{"compound": "WSi2", "system": "ledge along [1-11] on the (110)-oriented surface, C11b structure, unreconstructed, one layer high, from the vicinal (4 3 -1) surface with terraces 13.7 Å wide, third lowest-energy edge termination in PBEsol at midway chemical potentials, whose least coordinated atom is W with 5 neighbours, with 1 fewer Si atom per period than the crystal and its terraces would have, mean over the Si atoms with 8 neighbours within 3.13 Å", "method": "PBEsol", "displacement Δz from the ideal bulk site along the outward normal of the vicinal surface [Å]": 0.04, "mean bond strain with respect to the bulk crystal [%]": 0.5}
{"compound": "HfC", "space_group": "Fm-3m", "system": "in shear on (001) along [110], other stresses relaxed", "method": "r2SCAN", "remark": "not checked against measurements", "shear strain (engineering) at peak stress [%]": 24.5}
{"compound": "cubic GaAs", "system": "tellurium–hydrogen complex (Te_As–H_i), in its lowest form at each charge", "method": "r2SCAN", "remark": "the pair may not be bound", "relaxation volume of the defect with charge +2, electron chemical potential at the VBM [Å³]": 28.3, "relaxation volume of the defect with charge +2, electron chemical potential at the CBM [Å³]": 63.8, "minimum dE_f/dε over defect orientations for biaxial tensile strain in the (001) plane, q = +2, E_F at the VBM [meV/%]": -151, "maximum dE_f/dε over defect orientations for biaxial tensile strain in the (001) plane, q = +2, E_F at the VBM [meV/%]": -138, "strain sensitivity of the defect formation energy under [110] uniaxial tensile stress, signed minimum over orientations (q = +2, Fermi level at VBM) [meV/%]": -88, "max. dE_f/dε over orientations (uniaxial stress ∥ [110], tensile ε > 0, q = +2, E_F = E_VBM) [meV/%]": -61}
{"compound": "amorphous In-Ga-O with In:Ga = 3:1", "system": "In atom (with a share of the trapped electrons; neighbours O at 2.06, 2.12, 2.18 and 2.38 Å; nearest metal In at 2.71 Å; 3.91 Å from the defect) at interstitial H (charge -1; as a hydroxyl; nearest metals In at 2.4 Å, Ga at 2.6 Å, In at 2.6 Å, In at 2.7 Å and In at 2.8 Å)", "method": "r2SCAN", "remark": "such values missed their lab check, which had only other elements; a learned potential made the glass; it may ionize in a larger cell; metals trap two of the electrons, and in HSE06 such forms are almost never as stable as charge +1", "¹¹⁵In quadrupolar coupling constant C_Q [MHz]": -247, "η (EFG)": 0.36}
{"compound": "monoclinic Ga2O3", "system": "germanium–oxygen complex (Ge_Ga–O_i), charge 0, spin 1/2, on the Ga site with 4 O at a mean 1.84 Å, about C1 symmetry, nucleus: Ge with 5 O at 1.79 to 1.88 Å, part of the defect, 1.88 Å from the atom with the most spin", "method": "HSE06", "remark": "this charge is never the stable one", "e²qQ/h of ⁷³Ge [MHz]": -23.3, "quadrupole asymmetry parameter": 0.24, "Voronoi spin population of the atom [electrons]": -0.002, "local s-channel spin population (PAW-sphere projection) [electrons]": -0.003, "N_p↑ − N_p↓ in the atom's PAW sphere [electrons]": -0.003, "d contribution to the site's PAW-sphere spin magnetisation [electrons]": 0.003}
{"compound": "aqueous cleavage of the Si-O bond of Si(OH)3-OC2H5 (a cluster model of deposited SiO2) by HF with H3O⁺", "system": "3 further explicit waters, etchant at 1 mol/L, its parts already together, associative path", "method": "ωB97M-V/SMD//B3LYP-D4", "remark": "this method missed its lab check", "relative electronic energy of the pre-reactive complex (separated reactants set to zero) [kJ mol⁻¹]": -49.4, "electronic energy of the first transition structure (Si–F formation accompanied by 3 H transfers) measured from the reactants at infinite separation [kJ mol⁻¹]": -13.8, "electronic energy ΔE of the addition intermediate referenced to the free reactants [kJ mol⁻¹]": -78.6, "electronic energy of TS2 (Si-O bond cleavage) relative to the separated reactants [kJ mol⁻¹]": -57.6, "product complex (PC) electronic energy relative to infinitely separated reactants [kJ mol⁻¹]": -87.9}
{"compound": "hydroxylated wz-ZnO(0001) (5.6 μ-OH nm⁻²)", "system": "C atom (in C2H5; bonded to 3 H and C) of reacted AlEt3 (split into C4H10Al (on O) and C2H5 (on Zn)), coverage 0.92 per nm²", "method": "r2SCAN ΔSCF on r2SCAN+rVV10 geometries", "remark": "not checked against measurements; the slab has an unscreened polarization field; other products may be lower", "C 1s XPS chemical shift vs. C bonded to 3 H and one C in gaseous triethylaluminium [eV]": -2.73, "carbon 1s initial-state core-level shift relative to C bonded to 3 H and C in gaseous AlEt3 [eV]": -1.26, "ΔBE_final(C 1s) vs. C bonded to 3 H and C in gas-phase TEAL [eV]": -1.47}
{"compound": "O vacancy near the interface of SiO2 on polar GaN surfaces", "system": "1.2 Å into the amorphous SiO2 from interface 1, the Ga face, (0001), of GaN against SiO2, total charge 0, reaction: the O vacancy + H2 → 2 H on its cations", "method": "RPBE", "remark": "one path at one site in one model; not checked against measurements", "energy difference between final and initial states, E_f − E_i [eV]": -0.36}